First-principles data

RPBE ΔSCF on r²SCAN+rVV10 geometries gives a surface Cu atom (bonded to H and 9 Cu; level with the adsorbate-free surface's top heavy atom; one of 6 alike) beside the adsorbed product of the step SiH2* → SiH* + H* (earlier: SiH4 dissociates at its bond to H, then the fragment gives H to the face) on bare Cu(111) (coverage 1.14 per nm²) (remark: its lab check passed, but had no case like this; the product may have lower forms) a core-level Cu 2p3/2 binding energy (from the Fermi level, calibrated to one measured line) of 932.69 eV and a core-level Cu 2p3/2 binding-energy shift (relative to the substrate's own line) of -0.12 eV.